First-principles data

At the LAK on r²SCAN geometries level, a Zn atom (bonded to 4 O and 1 H; to 4 O without the defect; 1.99 Å from the defect) at an O vacancy with one H 2.8 Å away (charge -1; as H on metal; the missing O was bonded to 1 In, 1 Ga and 2 Zn; the metals nearest to the vacant site are Ga at 1.5 Å, In at 1.8 Å, Zn at 2.7 Å, Zn at 2.9 Å and Zn at 3.0 Å) in amorphous 3:1:2 indium-gallium-zinc oxide (remark: such values missed their lab check; a learned potential made the glass; it may ionize in a larger cell; metals trap two of the electrons, and in HSE06 such forms are almost never as stable as charge +1; the sign means little, as η is near 1) shows a quadrupole coupling C_Q of ⁶⁷Zn of 10.1 MHz.

According to r²SCAN with HSE06 band edges, Na on Al's site in InAl3As4 (P-43m) (an ordered alloy, in the growth that favours it most, with chemical potentials relative to the elements of -0.92 eV for Na and -1.14 eV for Al) (remark: not checked against measurements) has a formation energy with Fermi level at valence band top (charge +3) of 3.12 eV, a formation energy with Fermi level at valence band top (charge 0) of 2.53 eV, a formation energy with Fermi level at valence band top (charge -2) of 3.95 eV and a formation energy with Fermi level in mid gap of 1.80 eV.

According to LAK on r²SCAN geometries, a Ga atom (bonded to 4 O; 3.63 Å from the defect) at an O vacancy (charge 0; the missing O was bonded to 2 In and 2 Ga; nearest metals In at 1.7 Å, Ga at 1.7 Å, In at 2.1 Å, Ga at 2.9 Å and Ga at 3.6 Å) in a-InGaO (In:Ga = 2:1) (remark: such values missed their lab check; a learned potential made the glass; includes a lasting rearrangement of the glass) has a quadrupole coupling C_Q of ⁷¹Ga of 15.9 MHz.

At the PBEsol on HSE06 geometries level, Li on Al's site next to a vacancy of N in wurtzite AlN (P63mc) (charge -2, spin 1/2, about Cs symmetry, nucleus: N with 4 Al at 1.88 to 1.92 Å, 1.92 Å from the atom with the most spin, mean of 2 alike) shows an isotropic ¹⁴N hyperfine coupling a of 16.3 MHz, an axial ¹⁴N hyperfine coupling b (A∥ = a + 2b) of 1.18 MHz, a quadrupole coupling eQVzz/h of ¹⁴N of 0.12 MHz and a net spin on the atom (in its Voronoi cell) of 0.030 electrons.

According to ωB97X-D3(BJ), the pre-reaction complex of the gas-phase protolysis PtCl₂(CO)₂ + H₂O₂ → Pt(OOH)Cl(CO)₂ + HCl (S = 0) has a H-Cl distance (bond that the reaction forms) of 2.28 Å and a H-Cl Mayer bond order (bond that the reaction forms) of 0.09.

At the collision-limit rate theory on CCSD(T)//ωB97X-D3(BJ) level, gas-phase protolytic ligand exchange between ScBr₃ and HN(CH₃)₂ forming Sc(N(CH₃)₂)Br₂ and HBr (remark: the same calculation in ωB97M-V missed its lab check on rates; no saddle was found, and the real rate may be far lower; the pair may be trapped as a complex) shows a log10 of an upper bound on the rate constant in cm³ molecule⁻¹ s⁻¹ (100 °C, high-pressure limit) of -20.9, a log10 of an upper bound on the rate constant in cm³ molecule⁻¹ s⁻¹ (200 °C, high-pressure limit) of -18.6, a log10 of an upper bound on the rate constant in cm³ molecule⁻¹ s⁻¹ (300 °C, high-pressure limit) of -17.1 and a log10 of an upper bound on the rate constant in cm³ molecule⁻¹ s⁻¹ (400 °C, high-pressure limit) of -16.0.

According to r²SCAN+rVV10, a GaSe multilayer of 4 layers with stacking sequence AbbA, CaaC, AbbA, BccB (site order: bottom to top, uppercase = anion) (remark: not checked against measurements) has a share of the conduction band minimum on layer 1 from the bottom of 20 %, a share of the conduction band minimum on layer 2 from the bottom of 32 %, a share of the conduction band minimum on layer 3 from the bottom of 31 % and a share of the conduction band minimum on layer 4 from the bottom of 18 %.

At the r2SCAN meta-GGA level, an In atom (neighbours O at 2.06, 2.08, 2.10, 2.19 and 2.20 Å; nearest metal Ga at 3.24 Å; 2.18 Å from the defect) at an O vacancy (charge +2; the missing O was bonded to 4 In; nearest metals In at 2.2 Å, In at 2.4 Å, In at 2.7 Å, In at 2.7 Å and In at 3.3 Å) in amorphous In-Ga oxide (In:Ga = 3:1) (remark: such values missed their lab check, which had only other elements; a learned potential made the glass; includes a lasting rearrangement of the glass) shows a quadrupole coupling C_Q of ¹¹⁵In of 222 MHz and a field-gradient asymmetry η of 0.85.